First-principles data

compound; case; method; remark; ΔG‡ component at 25 °C from the electronic energy in vacuum [kJ/mol]; continuum solvation component of the Gibbs free energy barrier at 25 °C [kJ/mol]; ΔZPE term of the free-energy barrier ΔG‡ at 25 °C [kJ/mol]; ΔH‡_thermal (25 °C, excl. ZPE) [kJ/mol]; −TΔS‡ at 25 °C [kJ/mol]
aqueous cleavage of the Si-O bond of Si-OH at a corner of the cage Si4O6, whose other corners bear H (a cluster model of SiO2) by F⁻; 3 additional explicit water molecules, 1 M etchant, associative mechanism; ωB97M-V/SMD//B3LYP-D4; "this method missed its lab check; a lower path may exist"; 167.5; -40.6; -13.0; 1.0; -4.5
Si(OH)F2–GeH3 + H2O (aqueous Si–Ge cleavage, SiGe cluster model); +3 explicit H2O, pure H2O, associative; ωB97M-V/SMD//B3LYP-D4; "this method missed its lab check; ωB97M-V's barriers for Ge and SiGe are far above those from measured etch rates"; 113.1; -85.1; -0.6; -0.8; 42.9